First-principles data

Compound; Case; Method; Remark; Result
gas-phase reaction HCl + Si(NH2)(OSiH3)3 → NH3 + SiCl(OSiH3)3; "second reactant: a molecular model of an amino group on oxide; surface modeled: silicon oxynitride"; ωB97M-V//ωB97X-D3(BJ); not checked against measurements; enthalpy of activation at 298 K (singlet pathway, from separated reactants) 1.5 kJ/mol
gas-phase reaction CdMe2 + HF → CdMeF + CH4; -; CCSD(T)//PBE0-D3(BJ); "not checked against measurements; the barrier from the reactants' complex may be much higher"; ΔH‡ (298 K), one step, relative to separated reactants 47.6 kJ/mol
gas-phase reaction SnMe4 + NH3 → SnMe3(NH2) + CH4; -; CCSD(T)//PBE0-D3(BJ); "not checked against measurements; the barrier from the reactants' complex may be much higher"; ΔH‡ (298 K), one step, relative to separated reactants 177.3 kJ/mol
gas-phase protolytic ligand exchange between IrF6 and HN(CH3)2 forming Ir(N(CH3)2)F5 and HF; -; PBE0-D3(BJ)//ωB97X-D3(BJ); "the same calculation in ωB97M-V missed its lab check on activation energies; spin-contaminated; strong spin-orbit coupling is left out"; doublet TS enthalpy relative to isolated reactants (T = 298 K) 21.1 kJ/mol
the gas-phase reaction SiH(NMe2)3 → SiH2(NMe2)2 + MeN=CH2; -; PBE0-D3(BJ); not checked against measurements; "enthalpy of activation at 298 K (one step) 303.7 kJ/mol; one-step activation entropy at 298 K and 1 bar -3 J/(mol K)"
gas-phase reaction Ti(NMe2)3(OMe) → TiH(NMe2)3 + HCHO; -; r²SCAN-D4//PBE0-D3(BJ); "not checked against measurements; the saddle lies below the separated products"; enthalpy of activation at 298 K (one step) 239.4 kJ/mol
the gas-phase abstraction AlF3 + H → AlF2 + HF; -; ωB97M-V//ωB97X-D3(BJ); "this method missed its lab check on activation energies; the saddle lies below the separated products"; doublet TS enthalpy relative to isolated reactants (T = 298 K) 78.6 kJ/mol
protolytic elimination of CH3CHCH2 from Pt(CH2CHCH2)2 + CH3OH to form Pt(CH2CHCH2)(CH3O) in the gas phase; -; PBE0-D3(BJ)//ωB97X-D3(BJ); "the same calculation in ωB97M-V missed its lab check on activation energies; the saddle lies below the separated products"; enthalpy of activation at 298 K (singlet pathway, from separated reactants) 52.3 kJ/mol
the gas-phase reaction SeH(OMe) → SeH2 + HCHO; -; r²SCAN-D4//ωB97M-V; not checked against measurements; enthalpy of activation at 298 K (one step) 225.4 kJ/mol
the gas-phase protolysis Rh(cod)Cp + HCOOH → Rh(HCOO)(cod) + CpH; cod: 1,5-cyclooctadiene; PW6B95-D3(BJ)//ωB97X-D3(BJ); "the same calculation in ωB97M-V missed its lab check on activation energies; part of the path wasn't followed, so the barrier may be higher"; enthalpy of activation at 298 K (singlet pathway, from separated reactants) 102.0 kJ/mol
vapor-phase abstraction reaction of Ga(CH3)3 with chlorine atoms producing Ga(CH2)(CH3)2 and HCl; -; CCSD(T)//ωB97X-D3(BJ); "the same calculation in ωB97M-V missed its lab check on activation energies; the saddle lies below the separated products; its basis overbinds saddles with such heavy atoms, so the barrier is probably too low"; doublet TS enthalpy relative to isolated reactants (T = 298 K) -22.9 kJ/mol
gas-phase reaction SnCl4 + H2S → SnCl3(SH) + HCl; -; ωB97M-V//PBE0-D3(BJ); "not checked against measurements; the barrier from the reactants' complex may be much higher"; "ΔH‡ (298 K), one step, relative to separated reactants 77.8 kJ/mol; one-step Gibbs activation energy at 298 K and 1 bar with respect to the free reactants 119 kJ/mol; one-step Gibbs activation energy at 500 K and 1 bar with respect to the free reactants 147 kJ/mol; one-step Gibbs activation energy at 700 K and 1 bar with respect to the free reactants 174 kJ/mol"
gas-phase reaction Al(CH3)3 → Al(CH2)(CH3) + CH4; -; r²SCAN+rVV10//PBE0-D3(BJ); the same calculation in ωB97M-V missed its lab check on main-group barriers; activation enthalpy at 298 K (one step) 298.8 kJ/mol
the gas-phase reaction SiH3(NEtMe) → SiH3(NHMe) + C2H4; -; ωB97M(2)//PBE0-D3(BJ); not checked against measurements; enthalpy of activation at 298 K (one step) 287.6 kJ/mol
the gas-phase reaction Al(Me-amd)I2 → Al(CH3)I2 + CH3NCNCH3; Me-amd: N,N'-dimethylacetamidinate; r²SCAN+rVV10//PBE0-D3(BJ); "the same calculation in ωB97M-V missed its lab check on main-group barriers; the saddle lies below the separated products; a bond opens before this saddle, over an unknown barrier"; activation enthalpy at 298 K (one step) 237.5 kJ/mol
gas-phase reaction ZnCl(OtBu) → ZnCl(OH) + Me2C=CH2; -; r²SCAN-D4//PBE0-D3(BJ); not checked against measurements; enthalpy of activation at 298 K (one step) 218.1 kJ/mol
the gas-phase reaction Si(OiPr)4 → Si(OH)(OiPr)3 + propene; -; r²SCAN-D4//PBE0-D3(BJ); not checked against measurements; enthalpy of activation at 298 K (one step) 229.2 kJ/mol
gas-phase reaction Te(SiMe3)2 + H2O → Te(SiMe3)(OH) + SiHMe3; -; ωB97M(2)//PBE0-D3(BJ); "not checked against measurements; the barrier from the reactants' complex may be much higher"; ΔH‡ (298 K), one step, relative to separated reactants 313.9 kJ/mol
gas-phase reaction Zn(NMe2)2 + H2O → Zn(NMe2)(OH) + HNMe2; -; ωB97M(2)//PBE0-D3(BJ); "not checked against measurements; the reactants first form a complex; the barrier from the reactants' complex may be much higher"; ΔH‡ (298 K), one step, relative to separated reactants -24.5 kJ/mol
the gas-phase reaction GeH3(OtBu) → GeH2 + tBuOH; -; r²SCAN-D4//PBE0-D3(BJ); not checked against measurements; enthalpy of activation at 298 K (one step) 212.6 kJ/mol
gas-phase reaction SnMe3(NEtMe) → SnMe3(NHMe) + C2H4; -; r²SCAN-D4//PBE0-D3(BJ); not checked against measurements; enthalpy of activation at 298 K (one step) 238.2 kJ/mol
gas-phase reaction Si(nPr)Cl3 + HF → Si(nPr)FCl2 + HCl; -; ωB97M(2)//PBE0-D3(BJ); "not checked against measurements; the barrier from the reactants' complex may be much higher"; ΔH‡ (298 K), one step, relative to separated reactants 120.8 kJ/mol
gas-phase abstraction Ru(C2H5)Cp(CO)2 + H → Ru(CH3CH)Cp(CO)2 + H2; -; PW6B95-D3(BJ)//ωB97X-D3(BJ); the same calculation in ωB97M-V missed its lab check on activation energies; doublet TS enthalpy relative to isolated reactants (T = 298 K) 5.9 kJ/mol
gas-phase reaction Ni(dmamp)2 + H2 → NiH(dmamp) + Hdmamp; dmamp: 1-dimethylamino-2-methyl-2-propoxo; PBE0-D3(BJ); "not checked against measurements; the saddle lies below the separated products; a ground state's spin is unsure; the products need a change of spin; oxidative addition wasn't searched"; "ΔH‡ (298 K), one step, relative to separated reactants 108.1 kJ/mol; S(TS) − ΣS(separated reactants) at 298 K and 1 bar, one step -108 J/(mol K)"